When delafossite AgInO2 (-3% [11-20] uniaxial strain, lateral dimensions fixed) is calculated with mBEEF, the energy relative to the unstrained structure is 8.492 meV/atom and the axial stress under uniaxial loading (tensile positive) is -5.486 GPa.